rMS-RPBEl predicts that L21 GaCo2Zr (+2% (001) biaxial strain) has an atomic volume of 14.0 A^3/atom. r²SCAN gives IrNi3Ge2Si2 in Pm (-1.2% uniaxial strain along [001]) a maximum first-shell bond length around nickel of 2.829 Å and an average transverse strain of 0.384 %. HSE06 gives Ni3Cu7 in Cm (remark: doubtful: it includes the strain energy of another functional's geometry) a heat of formation of 0.10 eV/atom. MS1 predicts that Ga2Hf3 in P4/mbm has an atomic volume of 18.9 A^3/atom. r2SCAN+D3(BJ) predicts that PtMo3S7Te in Pm (-1.2% uniaxial strain parallel to [100]) has an a of 5.582 Å, a b-axis length of 3.326 Å, a length of lattice vector c of 12.77 Å, a mass per unit volume of 5.878 g/cm³, an average nearest-neighbour interatomic distance of 2.396 Å and a shortest Te–neighbor distance in the first coordination shell of 2.708 Å. TM gives Pt2VTe6 in P-3m1 (remark: doubtful: it includes the strain energy of another functional's geometry) a heat of formation of -0.36 eV/atom. r2SCAN+D3(BJ) gives CaMgTi4O10 in Amm2 (-0.5% uniaxial strain along [001]) (remark: doubtful) a conduction-band effective mass of 1.33 m₀. BEEF-vdW gives Sc4N2Se3 in C2/m a conduction-band effective mass of 0.82 m₀. rev-vdW-DF2 predicts that NbIn3P2Cl2 in Fmm2 has a heat of formation of -0.40 eV/atom. HSE06+D3 predicts that RuO4 in C2/c (-2% biaxial strain in the (001) plane) has a calculated energy gap of 3.82 eV. MS-PBEl gives RuBa3O5 in Immm an electronic DOS in a window of about ±0.2 eV centered on the Fermi energy of 0.380 states/eV per atom, a spin polarisation near the Fermi level of -26.60 % and a largest on-site spin moment of 0.808 μ_B. HSE06 predicts that Pb2ZrO4 in I4/mmm (on the lattice of Ba2ZrO4) has a calculated minimum direct band gap of 2.787 eV. MS2 gives PbV6Ta4Si in P-3m1 (remark: doubtful: it includes the strain energy of another functional's geometry) a heat of formation of -0.08 eV/atom. SevenNet-0 (machine-learned potential) predicts that LiAg9 in P4/m (remark: without LO-TO splitting) has a highest phonon wavenumber at q = 0 (without LO–TO splitting) of 272 cm^-1. PBEsol gives Pt9Ti2Mg in P4/mmm an electronic DOS in a window of about ±0.4 eV centered on the Fermi energy of 0.488 states/eV per atom. r²SCAN predicts that CrN in P63mc has a heat of formation of -0.51 eV/atom. In experiments on CrN (Fm-3m), the formation enthalpy is -117 kJ/mol, or -0.606 eV/atom (298 K).